First-principles data

rev-vdW-DF2 predicts that a monolayer of ZrSe₂ atop a polar Ga₂Se₃ monolayer isostructural with α-In₂Se₃ (1×1/1×1 stacking, polar layer strained to match, polarization pointing toward ZrSe₂ on its tetrahedral side) (remark: not checked against measurements; rough, as the gap is nearly or fully closed; a negative gap means that bands overlap) has a calculated band gap of 0.00 eV.